DFT results

compound & system & theory & remark & O K-edge absorption cross section at the 1st of 3 peaks [Mb] & maximum cross-section σ$_{max}$ of O K-edge absorption peak 2 of 3 [Mb] & O K-edge XANES intensity at the top of peak 3 of 3 (as a cross section) [Mb] \\
\hline
InGaZnO$_4$ (amorphous, quench rate = 3 K/ps) & O atom (neighbours Ga at 1.83 Å (which has 5 O), In at 2.08 Å (6 O), In at 2.12 Å (5 O)), no defects, quench #5, broadening = 1 eV, energy calibrated to expt. ZnO peak & r²SCAN with a full core hole & not checked against measurements; a learned potential made the glass & 0.84 & 0.91 & 0.83 \\